Simulation summary

Compound, Space group, Case, Method, Remark, Result
the aqueous cleavage of the Si-O bond of SiF3-OTi(OH)3 (a cluster model of a silicate of Ti) by water, -, "3 further explicit waters, in pure water, associative path", ωB97M-V/SMD//B3LYP-D4, "this method missed its lab check; the vibrations don't confirm a saddle; the metal has fewer neighbors than in many solids, so may react far more easily than its film; the metal may hold too few waters; forms with a further bridge, which can be much lower, were left out", "Gibbs energy barrier at 25 °C (largest rise from the reactants or any minimum reached first) 51.1 kJ/mol; log10 of the Eyring rate per bond in s⁻¹ (25 °C, in pure water) 3.8"
Al3Hf, I4/mmm, "self-supporting film (orientation (112), thickness 1.17 nm), D0_22, 5 atomic layers thick, T = 300 K, transport along [11-1]", PBEsol + non-self-consistent spin-orbit coupling on rescaled r2SCAN geometries, not checked against measurements, ballistic conductance per width (Fermi level shifted by -0.2 eV) 5.46 G₀/nm; ballistic conductance per width (Fermi level shifted by -0.1 eV) 5.10 G₀/nm; ballistic conductance per width (Fermi level shifted by +0.1 eV) 6.88 G₀/nm; ballistic conductance per width (Fermi level shifted by +0.2 eV) 6.52 G₀/nm
interstitial nitrogen just below the aluminum-terminated (110) surface of Al3Ti, -, "1.4 N nm⁻², minimum-energy subsurface site no deeper than 2.15 Å", BEEF-vdW on rescaled rev-vdW-DF2 geometries, the same calculation in rev-vdW-DF2 missed its lab check on pure metals, "absorption energy (N taken from gaseous NH3 minus 3/2 H2, negative if exothermic) -0.22 eV; energy relative to N on the surface 0.18 eV"
a-InGaZnO (In:Ga:Zn = 1:1:2), -, "In atom (neighbours O at 2.08, 2.11, 2.17, 2.18, 2.26 and 2.28 Å; nearest metal In at 3.09 Å; 2.71 Å from the defect) at interstitial H (charge +1; as a hydroxyl; nearest metals In at 2.7 Å, In at 2.8 Å, Zn at 2.9 Å, Zn at 2.9 Å and Ga at 3.1 Å)", HSE06 ΔSCF on r2SCAN geometries, "not checked against measurements; a learned potential made the glass; without the cell's charged background, about 0.2 eV higher per unit of positive charge", core-level In 3d binding-energy shift (relative to its element's mean in the defect-free film) -0.28 eV
V_O + Se near the interface of a-Al2O3 on a-InGaZnO4, -, "a-InGaZnO4 side of interface 1, d = 0.2 Å", r²SCAN, one site in one model; the glass itself may hold the carrier; the passivant doesn't stay bonded at the defect; includes a wider rearrangement of the stack; its depth differs with its charge; the same calculation in HSE06 missed its lab check, transition level above valence band of amorphous InGaZnO4 (+4/+2) 1.40 eV
a-InGaZnO (In:Ga:Zn = 10:1:1), -, "Zn atom (bonded to 4 O at 1.90 to 2.01 Å), pristine structure from quench run 6", r²SCAN, such values missed their lab check; a learned potential made the glass, quadrupole coupling C_Q of ⁶⁷Zn -16.4 MHz; field-gradient asymmetry η 0.57
activated complex in the gas-phase protolytic reaction between Ga(CH3O)2(CH3) and CH3OH that yields Ga(CH3O)3 and CH4, -, reaction path with spin multiplicity 1, ωB97X-D3(BJ), -, H-C distance (forming bond) 1.42 Å; H-C Mayer bond order (forming bond) 0.44
reaction Ru(Me-amd)2(CO)2* → Ru(Me-amd)(CO)2* + Me-amd* on Ru(0001) precovered with 1.3 Me-amd per nm², -, "1.59 nm² cell, Me-amd: N,N'-dimethylacetamidinate", harmonic transition-state theory on optB88-vdW//rev-vdW-DF2, "the same calculation in rev-vdW-DF2 missed its lab check on clean surfaces' barriers; the search may have missed a lower arrangement of the layer; may be too fast, as any rise to the separated fragments isn't counted", "log10 of the forward rate constant in s⁻¹ (200 °C) 9.0; log10 of the forward rate constant in s⁻¹ (300 °C) 9.8; log10 of the forward rate constant in s⁻¹ (400 °C) 10.3; log10 of the reaction probability per collision from the gas (300 °C, if the layer doesn't block it) 0.0"
near-interface V_Ge in a SiO2/Si0.75Ge0.25(001) stack (Si0.75Ge0.25 strained to the Si lattice), -, "4.7 Å from interface 2 on the Si0.75Ge0.25 side, at a site with 1 Ge and 3 Si nearest neighbours", HSE, one site in one model; one charge is only metastable; a nearby site is lower; a lower state of another sort isn't counted; this method missed its lab check, vertical level above valence band of Si0.75Ge0.25 (charge +1 to 0) 0.05 eV; relaxation energy after the vertical transition (charge +1 to 0) 0.12 eV; vertical level above valence band of Si0.75Ge0.25 (charge 0 to +1) -0.41 eV; relaxation energy after the vertical transition (charge 0 to +1) 0.34 eV; mass-weighted displacement ΔQ between the charge states (+1/0) 7.4 amu^½ Å
a-InGaZnO (In:Ga:Zn = 1:4:1), -, "O atom (bonded to 1 In and 3 Ga; 3.73 Å from the defect) at interstitial H (charge +1; as a hydroxyl; nearest metals Zn at 2.4 Å, Ga at 2.5 Å, Ga at 2.5 Å, In at 2.7 Å and In at 2.8 Å)", r²SCAN, such values missed their lab check; a learned potential made the glass, quadrupole coupling C_Q of ¹⁷O 2.93 MHz; field-gradient asymmetry η 0.41
(-111)-oriented β-ZrF4 surface, -, "reaction ZrI* + F* + HI(g) → ZrI2* + HF(g) at a top Zr atom (originally bonded to 6 F), surface unit cell of 1.80 nm²", HSE06-D3(BJ)//r2SCAN+rVV10, not checked against measurements, reaction energy of the ligand's uptake 0.54 eV
"cleavage of the Si-C bond in SiF3-CH2OH by aqueous HF, a cluster model for as-deposited and plasma-treated low-k dielectrics", -, "associative attack at 1 molar etchant, with 3 more water molecules included explicitly", ωB97M-V/SMD//B3LYP-D4, this method missed its lab check, "Gibbs energy of the reactant complex relative to the separated reactants (25 °C) 25.1 kJ/mol; Gibbs energy of the first transition state relative to the separated reactants (Si-F forms and 2 H transfers, 25 °C) 31.7 kJ/mol; Gibbs energy of the intermediate relative to the separated reactants (adduct, 25 °C) -5.7 kJ/mol; Gibbs energy of the second transition state relative to the separated reactants (Si-O forms, Si-C breaks and 3 H transfers, 25 °C) 121.5 kJ/mol; Gibbs energy of the product complex relative to the separated reactants (25 °C) -111.3 kJ/mol"